{"compound": "MoNaF₄", "space_group": "P2₁/c, No. 14", "system": "temperature: 300", "method": "Boltzmann equation in r2SCAN", "mean width of the phonons, as a share of their frequency, in r2SCAN at 300 K [%]": 8.2}
{"compound": "rock-salt CoO", "space_group": "Fm-3m", "measured": "bulk modulus = 185 GPa (polycrystal, 298 K)", "method": "a learned potential, Reuss's bound at 300 K, on a structure that the potential relaxed and DFT didn't", "Reuss bulk modulus at 300 K by a learned potential [GPa]": 184.8}
{"compound": "BPH6", "space_group": "Pmn21", "system": "(101) surface", "method": "r2SCAN+rVV10", "remark": "may be polar", "surface energy [J/m²]": 0.35}
{"compound": "GeOsS", "space_group": "Pmn2₁, No. 31", "system": "temperature: 300", "method": "r2SCAN+rVV10", "lattice thermal conductivity in its best direction at 300 K by the Boltzmann equation in r2SCAN [W/(m K)]": 29.54, "mean lattice thermal conductivity with one isotope of each element at 300 K by the Boltzmann equation in r2SCAN [W/(m K)]": 30.18, "share of the heat-carrying phonons' scattering that is by four-phonon collisions at 300 K by the Boltzmann equation in r2SCAN [%]": 3.0, "free path beyond which half of the heat is carried at 300 K by the Boltzmann equation in r2SCAN [nm]": 95.7, "lattice thermal conductivity along a at 300 K by the Boltzmann equation in r2SCAN [W/(m K)]": 29.54, "lattice thermal conductivity along b at 300 K by the Boltzmann equation in r2SCAN [W/(m K)]": 26.92}
{"compound": "IrCoTi₂Li₂Si₂", "space_group": "I4̄2d, No. 122", "system": "temperature: 900, bands: hse06, carriers: holes, doping: 19", "method": "strained cells' levels (r2SCAN, without spin-orbit coupling)", "holes' deformation potential [eV]": 1.6}
{"compound": "Be₂B₂O₅", "space_group": "Ima2, No. 46", "method": "r2SCAN", "computed least direct gap [eV]": 6.31}
{"compound": "W₂VSe₂S₂", "space_group": "P1̄, No. 2", "method": "r2SCAN+rVV10, with HSE06's ε∞", "static dielectric constant": 14.9}
{"compound": "Ir₂Ni", "space_group": "Pnma, No. 62", "method": "time-dependent r2SCAN", "main peak of electron energy loss by TDDFT [eV]": 31.9}
{"compound": "Cu4GeO4", "space_group": "I41/a", "system": "temperature: 300", "method": "HSE06", "lattice thermal conductivity in its best direction at 300 K by the Boltzmann equation in HSE06 [W/(m K)]": 5.62, "mean lattice thermal conductivity with one isotope of each element at 300 K by the Boltzmann equation in HSE06 [W/(m K)]": 4.14, "share of the heat-carrying phonons' scattering that is by four-phonon collisions at 300 K by the Boltzmann equation in HSE06 [%]": 15.6, "free path beyond which half of the heat is carried at 300 K by the Boltzmann equation in HSE06 [nm]": 27.6, "lattice thermal conductivity along a at 300 K by the Boltzmann equation in HSE06 [W/(m K)]": 5.62, "lattice thermal conductivity along b at 300 K by the Boltzmann equation in HSE06 [W/(m K)]": 5.62}
{"compound": "VMg₃S₄", "space_group": "P6₃/mmc, No. 194", "method": "r2SCAN+rVV10", "remark": "without scattering by spins", "lattice thermal conductivity along a at 300 K by the Boltzmann equation in r2SCAN [W/(m K)]": 6.82, "lattice thermal conductivity along b at 300 K by the Boltzmann equation in r2SCAN [W/(m K)]": 6.82, "lattice thermal conductivity along c at 300 K by the Boltzmann equation in r2SCAN [W/(m K)]": 9.98, "mean lattice thermal conductivity with one isotope of each element at 300 K by the Boltzmann equation in r2SCAN [W/(m K)]": 8.13, "lattice thermal conductivity in its best direction at 300 K by the Boltzmann equation in r2SCAN [W/(m K)]": 9.98}
{"compound": "Bi₄Au₃La₃", "space_group": "I4̄3d, No. 220", "method": "r2SCAN+rVV10", "shear modulus [GPa]": 39, "Young's modulus [GPa]": 99}
{"compound": "BiIn₂Cs₃As₂", "space_group": "Cmce, No. 64", "method": "r2SCAN+rVV10", "density [g/cm³]": 5.33, "energy above competing phases [meV/atom]": 25, "cohesive energy [eV/atom]": 2.59}
{"compound": "Zn₂RbSb₂", "space_group": "I4/mmm, No. 139", "system": "(103) facet", "method": "r2SCAN", "work function [eV]": 4.11}
{"compound": "Sn₄Ac₈O₃", "space_group": "P4mm, No. 99", "method": "r2SCAN+rVV10", "formation energy [eV per atom]": -1.74}
{"compound": "W₃Lu₂O₁₂", "space_group": "R3̄c, No. 167", "method": "r2SCAN", "shear modulus [GPa]": 18, "Young's modulus [GPa]": 47}
{"compound": "Sn₉Cd₇Ba₆K₂Ge₃₀", "space_group": "R3, No. 146", "method": "r2SCAN+rVV10", "shear modulus [GPa]": 27, "Young's modulus [GPa]": 69}
{"compound": "AlAuSi₂As₄", "space_group": "I4̄, No. 82", "method": "r2SCAN", "computed band gap [eV]": 0.86}
{"compound": "SiBCP", "space_group": "R3m, No. 160", "method": "r2SCAN", "volume [Å³ per atom]": 11.2}
{"compound": "HfLa₂O₅", "space_group": "Pnma, No. 62", "method": "HSE06", "computed least direct gap [eV]": 5.63, "computed band gap with spin-orbit coupling [eV]": 5.58, "density [g/cm³]": 6.82, "energy above competing phases [meV/atom]": 25}
{"compound": "TlRbCsAsTe₃", "space_group": "P2₁3, No. 198", "system": "(100) facet", "method": "r2SCAN+rVV10", "ionization energy [eV]": 4.21}
{"compound": "Pt2ThSe4", "space_group": "P4/mnc", "method": "Meep, on r2SCAN with the gap of HSE06", "wire-grid extinction ratio at 248 nm [dB]": 33.4, "wire-grid transmittance at 248 nm [%]": 44}
{"compound": "CoFe₂Na₃As₃", "space_group": "Pmmn, No. 59", "method": "r2SCAN", "formation energy [eV per atom]": -0.39}
{"compound": "V₂Ti₂CrO₈", "space_group": "P1, No. 1", "method": "PBEsol+U, on the structure from r2SCAN+U", "electronic permittivity": 11.57}
{"compound": "Zn₃Pr₄Si₅", "space_group": "P6̄m2, No. 187", "method": "r2SCAN", "shear modulus [GPa]": 69.3, "Young's modulus [GPa]": 165}
{"compound": "CdMg₃S₄", "space_group": "P4̄3m, No. 215", "method": "r2SCAN", "shear modulus [GPa]": 20, "Young's modulus [GPa]": 54}
{"compound": "NpThO₄", "space_group": "P4/mmm, No. 123", "method": "r2SCAN+U", "remark": "the magnetic order is undecided", "magnetic moment [μB per atom]": 0.50}
{"compound": "Zn2Sn3O8", "space_group": "C2/m", "method": "r2SCAN, at 300 K with vibrations", "volume at 300 K with vibrations by r2SCAN [Å³ per atom]": 12.46}
{"compound": "PbTe₂", "space_group": "Pa3̄, No. 205", "method": "r2SCAN", "magnetic moment [μB per atom]": 0.00}
{"compound": "Rb₂SiO₃", "space_group": "Cmcm, No. 63", "method": "r2SCAN", "computed band gap [eV]": 4.16}
{"compound": "Mg4ReRu3B16", "space_group": "Pm", "method": "r2SCAN, with independent particles", "film's extinction coefficient k at 248 nm": 2.10, "film's refractive index n at 248 nm": 2.59}
{"compound": "Cs2Cu5NiSe6", "space_group": "P-4m2", "method": "r2SCAN", "magnetic moment [μB per atom]": 0.00}
{"compound": "Zn₃Sb₂Se₆", "space_group": "I4̄3m, No. 217", "system": "temperature: 300", "method": "Boltzmann equation in r2SCAN", "mean lattice thermal conductivity at 300 K by the Boltzmann equation in r2SCAN [W/(m K)]": 3.33, "lattice thermal conductivity in its worst direction at 300 K by the Boltzmann equation in r2SCAN [W/(m K)]": 3.33, "ratio of the best direction's lattice thermal conductivity to the worst's at 300 K by the Boltzmann equation in r2SCAN": 1.00, "mean width of the phonons, as a share of their frequency, at 300 K by the Boltzmann equation in r2SCAN [%]": 0.80, "share of the lattice thermal conductivity that is tunnelling between modes at 300 K by the Boltzmann equation in r2SCAN [%]": 4.00}